First-principles data

ωB97M-V/SMD//B3LYP-D4 gives the first intermediate in the cleavage of the V–O bond of the V2O5 cluster model VO(OH)2-OVO(OH)2 by HF2⁻ in water (3 further explicit waters, etchant at 1 mol/L, a path on which the metal first binds the new group; at this point: with the bond whole and a new group other than water on the metal) a Wiberg bond index of the V–O bond to the leaving group of 0.77.